Simulation summary

monoclinic hafnia, substitutional nitrogen on the oxygen site, O site with 3 Hf ligands, mean bond length 2.08 Å, net spin moment 0 μB when the charge is +5 and 1 μB when it is +4 | r²SCAN (remark: it has rearranged away from the named sites; an unsure charge correction; one charge would lose its carrier to a band) | mass-weighted structural difference ΔQ = (Σ mi ΔR_i²)^½ between charge states +5 and +4: 2.64 amu^½ Å | maximum atomic displacement between charge states +5 and +4: 0.25 Å